Calculated properties

4H-silicon carbide, silicon–nitrogen defect pair (SiC–NC), 4H polytype, charge -1, on the C site with 4 Si at 1.89 Å and the C site with 4 Si at 1.88 to 1.90 Å, atom: Si with 4 Si at 2.16 to 2.21 Å, part of the defect | r²SCAN ΔSCF (remark: such values missed their lab check; the frozen core may make Si's shifts 10 to 20% too large) | Si 2p core-level binding energy shift relative to the average over Si sites in the perfect crystal -3.44 eV | Si 2p initial-state CLS vs. site-averaged Si in the defect-free host -3.09 eV | final-state contribution to the Si 2p core-level shift relative to the average over Si sites in the perfect crystal -0.35 eV